Computed values

formula	symmetry	system	functional	mean distance to the nearest neighbour [Å]	shortest distance from Te to its first shell of neighbours [Å]	longest distance from Te to its first shell of neighbours [Å]
ordered Mg₀.₄Hg₀.₆Te	Imm2	sheared by +2.25% between the [100] and [010] axes	PBEsol	2.798	2.786	2.827